Simulation summary

formula, symmetry, theory, mean atomic volume [Å3/atom]
strontium silver telluride (SrAg2Te2), "I4/mmm, #139", PBEsol, 26.5
Os-Ru-Rh compound OsRuRh8, "P2/m, #10", PBEsol, 13.5